Simulation summary

Pb$_{2}$SnSSe$_{2}$ (space group P$\bar{3}$m1); PBEsol; energy of formation -0.51 eV/atom
Cd$_{3}$HgS$_{2}$Se$_{2}$ (space group R3m), sheared by +3.38% between the [0001] and [11$\bar{2}$0] axes; r2SCAN+D3(BJ)-ATM; energy relative to the unstrained cell 1.244 meV/atom; shear stress 0.439 GPa
Mo$_{2}$NbSb (space group P4$_{2}$/mmc); SCAN; density of states within about 0.2 eV of the Fermi level 0.519 states/eV per atom
LiInTe2 (space group P-3m1), +1.5% uniaxial strain along [11-20]; QSGW; calculated band gap 1.02 eV; vs expt.: unstrained LiInTe2 (chalcopyrite, I-42d): band gap 1.46 eV
SrLa$_{2}$HfO$_{6}$ (space group R3); r²SCAN (remark: without LO-TO splitting); top optical phonon 637 cm-1
WV$_{2}$C$_{3}$ (space group Cm); r²SCAN; calculated band gap 0.00 eV
Hg4ZnSe5 (space group R3m); PBEsol; lowest optical phonon at the zone centre (negative if imaginary) 18.08 cm⁻¹; mean lattice thermal conductivity at 300 K with a single isotope of each element 0.939 W/(m K)
CaTlSbBr$_{3}$Cl$_{3}$ (space group P1); LDA; calculated band gap 2.73 eV
LaNiAs (space group P6$_{3}$/mmc); r²SCAN; density 7.345 g/cm³; mean distance to the nearest neighbour 2.653 Å; lattice constant a 4.154 Å; lattice constant c 8.248 Å; mean distance from the Ni site to its 3 nearest neighbours 2.398 Å
AuCuIn$_{4}$ (space group P4/mmm), -0.5% (110) biaxial strain; r²SCAN (remark: without LO-TO splitting); top optical phonon 165 cm-1
K$_{2}$BaSrI$_{6}$ (space group R3), -1.5% (0001) biaxial strain; PBEsol (remark: without LO-TO splitting); top optical phonon 123 cm-1
rhombohedral CdSnO$_{3}$, +1.2% (10$\bar{1}$0) biaxial strain; PET-MAD-S 1.6 (machine-learned potential); energy relative to the unstrained cell 2.460 meV/atom; mean in-plane stress, positive in tension 2.500 GPa